Simulation summary

Formula	Symmetry	Case	Method	Remark	Result
WMoSTe3	Pm	Cl substituting for Te (site 3 of 6), 1 in 12	LDA	-	N(E) within ~0.4 eV of EF 0.347 states/eV per atom
IrPd3Zn4	P4/mmm	-	PBEsol	-	N(E) within ~0.4 eV of EF 0.293 states/eV per atom
Ta6Cr5Mn	Immm, orthorhombic	-	PBEsol	-	N(E) within ~0.4 eV of EF 0.918 states/eV per atom; G_VRH 83.65 GPa; Hill Young's modulus EH 225.0 GPa; polycrystalline Poisson's ratio ν (Hill average) 0.345; longitudinal wave velocity of the polycrystalline aggregate 5.099 km s⁻¹; polycrystalline transverse sound velocity 2.481 km s⁻¹
Ti3NbC2N2	R3m	Si substituting for C (next to 6 Ti), 1 in 8	BEEF-vdW	-	N(E) within ~0.4 eV of EF 0.394 states/eV per atom
Ta4AlC3 MAX phase	-	-	LDA+SOC	-	N(E) within ~0.4 eV of EF 0.304 states/eV per atom
TiNiZnIn	F-43m	-	r2SCAN	-	N(E) within ~0.4 eV of EF 0.490 states/eV per atom
La2Pd4Al3Si	P-4m2, tetragonal	neutral antisite aluminum on the lanthanum sublattice, simulation box of 30 atoms	GAM	-	N(E) within ~0.4 eV of EF 0.633 states/eV per atom
TaWS2Se2	R3m, rhombohedral	arsenic-on-sulfur substitution (next to 3 W), x_As = 5.56%	rVV10	doubtful: the cells may differ in a second way, such as a distortion that only some of them made, so their differences needn't come from the stated change	N(E) within ~0.4 eV of EF 0.434 states/eV per atom
CrNi14Ga	P4/mmm, tetragonal	neutral nickel monovacancy (site 2 of 5), simulation box of 32 atoms	r2SCAN	-	N(E) within ~0.4 eV of EF 1.057 states/eV per atom; spin polarization near the Fermi level -40.27 %; M_tot per cell 21.09 Bohr magnetons; largest local spin magnetic moment μ_spin 2.684 Bohr magnetons
Cu3Au-type MgPt3	-	neutral antisite platinum on the magnesium sublattice, simulation box of 32 atoms	HSE06	-	N(E) within ~0.4 eV of EF 0.657 states/eV per atom
U2Ir2In	P4/mbm, tetragonal	-	r2SCAN	-	N(E) within ~0.4 eV of EF 1.292 states/eV per atom; spin polarization near the Fermi level 48.11 %; largest local spin magnetic moment μ_spin 1.801 Bohr magnetons
lead palladium oxide	Imma, orthorhombic	neutral antisite lead on the palladium sublattice, simulation box of 32 atoms	HSEsol	doubtful: the average over energy may be far from the value at the Fermi level itself, and can even change the other way	N(E) within ~0.4 eV of EF 0.005 states/eV per atom
FeGa	R-3m, rhombohedral	ruthenium-on-iron substitution (site 1 of 3), 1/13 substitution	PBEsol	-	N(E) within ~0.4 eV of EF 0.762 states/eV per atom; spin polarization near the Fermi level -34.69 %; largest local spin magnetic moment μ_spin 2.137 Bohr magnetons
In5N4P	Cm, monoclinic	-	HSE06	-	N(E) within ~0.4 eV of EF 0.055 states/eV per atom
La2Ni3MnGe4	P-4m2, tetragonal	aluminum-on-germanium substitution (site 1 of 3), 1/16 substitution	r2SCAN	-	N(E) within ~0.4 eV of EF 0.533 states/eV per atom; spin polarization near the Fermi level 2.44 %; M_tot per cell 14.77 Bohr magnetons; largest local spin magnetic moment μ_spin 3.817 Bohr magnetons
NbVGe2Sb2	P4mm	Zr substituting for Nb, 1 in 4	r2SCAN	-	N(E) within ~0.4 eV of EF 0.314 states/eV per atom
Sc4RuCu2Ga	R-3m, rhombohedral	germanium-on-gallium substitution, 1/4 substitution	HSE06	-	N(E) within ~0.4 eV of EF 0.468 states/eV per atom
Y2Pd6Sb3	P31m, trigonal	-	PBEsol	-	N(E) within ~0.4 eV of EF 0.449 states/eV per atom
Ti13Mo13SiC25	R3, rhombohedral	-	r2SCAN	-	N(E) within ~0.4 eV of EF 0.103 states/eV per atom
TiWCo3Al3	P-4m2	neutral W-on-Co antisite (next to 4 Al, 4 Co and 4 W), 32-atom cell	PBEsol	doubtful	N(E) within ~0.4 eV of EF 0.906 states/eV per atom; spin polarization near the Fermi level -2.58 %; M_tot per cell 1.083 Bohr magnetons; largest local spin magnetic moment μ_spin 1.115 Bohr magnetons
1T-platinum diselenide	P-3m1, trigonal	antimony-on-platinum substitution, 1/9 substitution	GFN1-xTB (tight binding)	-	N(E) within ~0.4 eV of EF 0.319 states/eV per atom
pyrochlore La2Ir2O7	-	-	r²SCAN+SOC	-	N(E) within ~0.4 eV of EF 0.381 states/eV per atom
W2Mo5CrN8	P3m1, trigonal	carbon-on-nitrogen substitution (site 5 of 8), x_C = 4.17%	PBEsol	-	N(E) within ~0.4 eV of EF 0.461 states/eV per atom
Cr2CoGe	F-43m, cubic	indium-on-germanium substitution, 1/8 substitution	PBEsol	doubtful	N(E) within ~0.4 eV of EF 0.978 states/eV per atom; spin polarization near the Fermi level 68.28 %; M_tot per cell 7.387 Bohr magnetons; largest local spin magnetic moment μ_spin 1.702 Bohr magnetons
CsCl-type ruthenium aluminide	-	-	optB88-vdW	-	N(E) within ~0.4 eV of EF 0.790 states/eV per atom
Y6Au5Sn	Cmmm, orthorhombic	neutral yttrium monovacancy (next to 7 Au, 1 Sn and 6 Y), simulation box of 36 atoms	HSE06	-	N(E) within ~0.4 eV of EF 0.472 states/eV per atom
Ca2RhN2	I4/mmm, tetragonal	-	TM	-	N(E) within ~0.4 eV of EF 0.661 states/eV per atom
L12 FePd3	-	ruthenium-on-iron substitution, 1/8 substitution	HSE06	-	N(E) within ~0.4 eV of EF 0.378 states/eV per atom; spin polarization near the Fermi level -30.16 %; largest local spin magnetic moment μ_spin 3.823 Bohr magnetons
CuGaGe	F-43m, cubic	-	SG4	doubtful	N(E) within ~0.4 eV of EF 0.337 states/eV per atom
Si8C2Sn3Ge3	C2, monoclinic	-	LDA	-	N(E) within ~0.4 eV of EF 0.125 states/eV per atom
TaAl2C2	P63/mmc	neutral Al-on-Ta antisite, 40-atom cell	r2SCAN	doubtful: the average over energy may be far from the value at the Fermi level itself, and can even change the other way	N(E) within ~0.4 eV of EF 0.182 states/eV per atom
Ag2CuSiS4	I-4, tetragonal	-	PBEsol	doubtful: the average over energy may be far from the value at the Fermi level itself, and can even change the other way	N(E) within ~0.4 eV of EF 0.541 states/eV per atom